Calculated properties

Within PBEsol, NaPrRuH$_{6}$ (No. 131) is found to have a magnetic moment of 0.22 μB per atom.
Within PBEsol, MnBBiO (No. 26) is found to have a magnetic moment of 0.00 μB per atom.
Within PBEsol, MnZnF4 (P1) (remark: not the ground state) is found to have a magnetic moment of 0.83 μB per atom.
Within BEEF-vdW, Co$_{2}$NiSi$_{2}$ (No. 156) is found to have a magnetic moment of 0.27 μB per atom.
CeCuHf$_{2}$N$_{4}$ (No. 63) (+1.6% biaxial strain in the (001) plane) was studied in HSE06, where its magnetic moment equals 0.11 μB per atom.
Ti$_{5}$FeZn$_{4}$ (No. 123) was studied in r2SCAN (remark: doubtful), where its magnetic moment equals 0.19 μB per atom.
Mn$_{2}$GeCl$_{6}$ (No. 12) (spins up-down-up-down) was studied in optB86b-vdW+U, where its magnetic moment equals 0.00 μB per atom.
Within PBEsol, IrCo$_{5}$Ni$_{4}$ (No. 156) is found to have a magnetic moment of 1.10 μB per atom.
Within HSE06, TiAlO3 (R-3) (+0.5% biaxial strain in the (0001) plane) is found to have a magnetic moment of 0.20 μB per atom.
SrMnSn$_{3}$ (No. 221) (on the lattice of SrMnGa3) was studied in PBEsol, where its magnetic moment equals 0.31 μB per atom.
TiMnCrO$_{6}$ (No. 149) was studied in r2SCAN (remark: not the ground state), where its magnetic moment equals 0.56 μB per atom.
Within BLYP+SOC, Ta$_{2}$WFe (No. 123) (spins alternating (001) planes) is found to have a magnetic moment of 0.00 μB per atom.
hexagonal Mn$_{3}$Sn was studied in HSE06, where its magnetic moment equals 3.16 μB per atom.
CoPd$_{3}$Ni (No. 8) was studied in PBEsol, where its magnetic moment equals 0.73 μB per atom.
Gd$_{2}$NiAl$_{4}$Si$_{2}$ (No. 139) was studied in MS-B86bl, where its magnetic moment equals 1.60 μB per atom.
Within PBEsol, B19 TiAu (+1.5% uniaxial strain along [010]) is found to have a magnetic moment of 0.29 μB per atom.